r²SCAN predicts that chalcopyrite MgP2Sn has a largest electro-optic tensor element rij of 3.27 pm/V, a largest product of the cubed refractive index and the Pockels coefficient of 76.3 pm/V and a maximum electro-optic figure of merit n³r/ε (ε along the field) of 7.18 pm/V.
r2SCAN and r2SCAN+rVV10 predicts that ordered ZnTe0.5Se0.5 (R3m, rhombohedral) has a largest electro-optic tensor element rij of 3.75 pm/V, a largest product of the cubed refractive index and the Pockels coefficient of 72.8 pm/V and a maximum electro-optic figure of merit n³r/ε (ε along the field) of 7.31 pm/V.
r2SCAN and r2SCAN+rVV10 gives AgGaMgSe3 (Cm, monoclinic) a largest electro-optic tensor element rij of 4.91 pm/V, a largest product of the cubed refractive index and the Pockels coefficient of 75.2 pm/V and a maximum electro-optic figure of merit n³r/ε (ε along the field) of 9.02 pm/V.
r²SCAN predicts that As2K3LaO8 (P21, monoclinic) has a largest electro-optic tensor element rij of 0.85 pm/V, a largest product of the cubed refractive index and the Pockels coefficient of 4.30 pm/V and a maximum electro-optic figure of merit n³r/ε (ε along the field) of 0.34 pm/V.